the reactant complex of the gas-phase ligand exchange Co(CH2CHCH2)(CO)3 + AlI3 → CoI(CO)3 + Al(CH2CHCH2)I2, singlet | ωB97M-V//ωB97X-D3(BJ) (remark: not checked against measurements) | enthalpy at 298 K relative to the separated reactants -66.7 kJ/mol
hydroxylated wz-ZnO ((10-10)) with surface densities of 3.0 terminal OH, 3.0 bridging OH and 3.0 H₂O per nm², reaction O-H* + SiCl4 → O-SiCl3* + HCl (first ligand exchange), 1.34 nm² supercell | ωB97M-V//r2SCAN+rVV10 (remark: not checked against measurements) | adsorption energy before reaction (negative if bound) -0.78 eV | reaction energy (from the separated reactants to the separated products, at the best site found) -0.85 eV | reaction energy (from the separated reactants to the adsorbed products, before desorption) -0.09 eV